First-principles data

Crystal & Space group & System & Functional & Remark & Result \\
\hline
rhombohedral beta-copper(I) thiocyanate & - & antisite N on the S sublattice & r²SCAN with HSE06 band edges & - & number of unpaired electrons (q = 0) 1; number of unpaired electrons (q = -1) 0.00 \\
ZrGe2O6 & C2/c & O vacancy, site 8f at 0.13 0.49 0.95 & r²SCAN with HSE06 band edges & - & number of unpaired electrons (q = +2) 0.00; number of unpaired electrons (q = 0) 0.00; number of unpaired electrons (q = -1) 1; number of unpaired electrons (q = -2) 0.00 \\
AlZn₂AgS₄ & I4̄2m & Li replacing Zn & r²SCAN with HSE06 band edges & - & number of unpaired electrons (q = 0) 1; number of unpaired electrons (q = -1) 0.00 \\
BaGaBO₃F₂ & P6₃/m & missing B atom & r²SCAN with HSE06 band edges & further charges may be stable & number of unpaired electrons (q = +2) 1; number of unpaired electrons (q = +1) 0.00; number of unpaired electrons (q = -1) 0.00; number of unpaired electrons (q = -3) 0.00 \\
stannite Cu2ZnSiS4 & I-42m & N on S's site & r²SCAN with HSE06 band edges & - & number of unpaired electrons (q = 0) 1; number of unpaired electrons (q = -1) 0.00 \\
C₈H₆Cl₂O₄ & Pnma & N replacing O, 8d site (0.1, 0.1, 0.12) & r²SCAN+rVV10 with HSE06 band edges & - & number of unpaired electrons (q = 0) 1; number of unpaired electrons (q = -1) 0.00 \\
CuYTeS & P2₁/c & Zr replacing Y & r²SCAN with HSE06 band edges & - & number of unpaired electrons (q = +1) 0.00; number of unpaired electrons (q = 0) 1 \\
Ge₄Se₉ & Pca2₁ & As replacing Se, site at 0.15 0.3 0.09, multiplicity 4, Wyckoff letter a & r²SCAN+rVV10 with HSE06 band edges & - & number of unpaired electrons (q = +1) 0.00; number of unpaired electrons (q = 0) 1; number of unpaired electrons (q = -1) 0.00 \\
MgPd2PtO6 & Cmmm & Co on Mg's site & r²SCAN with HSE06 band edges & - & number of unpaired electrons (q = 0) 3 \\
double perovskite SmSr₂SbO₆ & - & La replacing Sr & r²SCAN with HSE06 band edges & - & number of unpaired electrons (q = +1) 0.00; number of unpaired electrons (q = 0) 1; number of unpaired electrons (q = -1) 0.00 \\
BeGeN₂ & Pna2₁ & antisite Ge on the N sublattice, site at 0.09 0.63 0.39, multiplicity 4, Wyckoff letter a & r²SCAN with HSE06 band edges & further charges may be stable & number of unpaired electrons (q = +3) 0.00; number of unpaired electrons (q = +2) 1; number of unpaired electrons (q = +1) 0.00; number of unpaired electrons (q = 0) 1; number of unpaired electrons (q = -1) 0.00 \\
palladium sulfate & C2/c & C replacing O, 8f site at (0.17, 0.06, 0.79) & r²SCAN with HSE06 band edges & further charges may be stable & number of unpaired electrons (q = +2) 0.00; number of unpaired electrons (q = +1) 1; number of unpaired electrons (q = 0) 0.00 \\